As2 Ga1 In1 (I-42m, #121), neutral arsenic monovacancy (next to 1 Ga and 3 In), 32-site supercell, all Δμ = 0 relative to the elemental phases; GGA-PBEsol; formation energy E_f 2.25 eV
Al1 Rh3 (P4/mbm, #127), silver dopant on a rhodium site (12-fold site), 1-in-24 replacement; GGA-PBEsol; density of states N(E) averaged over approximately EF ± 0.4 eV 0.836 states/eV per atom
Hf1 Mg2 Rh4 Zr1 (P4/mmm, #123), yttrium dopant on a hafnium site, 1-in-4 replacement; r²SCAN; lattice parameter a 4.506 Å; unit-cell edge length c 6.371 Å; mean dopant–neighbour distance over the 8 closest atoms 2.825 Å; relative variation of the volume per atom 1.166 %
Ba3HfTi2O9 (P-3m1), neutral Ba vacancy (site 2 of 2), 30-atom cell, from the pure elements; MACE-MPA-0+D3(BJ) (machine-learned potential); formation energy E_f 8.60 eV
YMn3AlGa3O12 (R-3); r²SCAN (remark: not the ground state); atomic volume 9.8 Å³ per atom
Ag4 Au5 Zn4 (I4/m, #87); SG4; density of states N(E) averaged over approximately EF ± 0.4 eV 0.290 states/eV per atom
Cu1 In1 Y1 (P31m, #157); HSE; density of states N(E) averaged over approximately EF ± 0.4 eV 0.363 states/eV per atom
Hf1 N8 Sc6 Ti3 (Cm, #8); r²SCAN; average distance from Hf to its 6 nearest neighbors 2.212 Å; average distance from Ti to its 6 nearest neighbors 2.174 Å
Cd1 Cl6 Sn1 Tl2 (R3, #146), bismuth dopant on a tin site, 1-in-4 replacement; r²SCAN; lattice parameter a 7.541 Å; unit-cell edge length c 18.47 Å; mean dopant–neighbour distance over the 6 closest atoms 2.755 Å; relative variation of the volume per atom 1.165 %
(001) Al2 Ir1 Sc1 surface (Cmcm, #63), 10.5 Å thick film; r²SCAN; surface energy per unit area 1.69 J m-2
(010) Ba1 Co2 Ga5 surface (Immm, #71), 13.7 Å thick film; GGA-PBEsol; surface energy per unit area 1.19 J m-2
(11-20) Hg2 Mg1 S4 Zn1 surface (R3m, #160), 10.1 Å thick film; GGA-PBEsol; surface energy per unit area 0.35 J m-2